Crystal  Space group  Theory  Result
CaLaTeSe  R3m  PBEsol  Debye temperature from elastic constants 251.2 K
Zn<sub>5</sub>STe<sub>4</sub>  Imm2  r2SCAN  formation energy from the elements -0.62 eV per atom
BeCd3S2Te2  R3m  PET-OMat-S (machine-learned potential)  formation energy from the elements -0.52 eV per atom
KNaTa2O6  Fm-3m  HSE06  mean atomic volume 12.5 Å3/atom